First-principles data

GeSc2S4 (I-4m2, no. 119), (100) facet, t_film = 5.2 Å | hybrid DFT (HSE06) | electron affinity: 3.51 eV
Mg2CdZnO4 (P3m1), (11-20) surface, 8.4 Å film | PBEsol+D3 | electron affinity: 3.94 eV
GeSiO4 (P21, no. 4), (001) facet, t_film = 14.1 Å | DFT (PBE) | electron affinity: 5.12 eV
InAlN2 (R3m), (11-20) surface, 6.6 Å film | LAK | electron affinity: 4.06 eV